| compound | symmetry | system | method | result |
|---|---|---|---|---|
| trigonal Ti4Al2CN | P-3m1 | - | r²SCAN | density of states N(E) averaged over approximately EF ± 0.2 eV 0.443 states/eV per atom |
| NiSi2 | Fm-3m | +3% uniaxial strain along [001] | r²SCAN | density of states N(E) averaged over approximately EF ± 0.2 eV 0.271 states/eV per atom; average vF 6.718 10⁵ m/s; E(ε) − E(0) 3.265 meV/atom; uniaxial stress (+ tensile, − compressive) 2.798 GPa |
| hexagonal ordered Si0.5Ge0.5 | P63/mmc | - | GFN1-xTB (tight binding) | density of states N(E) averaged over approximately EF ± 0.2 eV 0.496 states/eV per atom; average vF 6.301 10⁵ m/s; energy relative to the I-4m2 phase -53.25 meV/atom |
| trigonal WTiS2Se2 | P3m1 | - | LDA | density of states N(E) averaged over approximately EF ± 0.2 eV 0.275 states/eV per atom |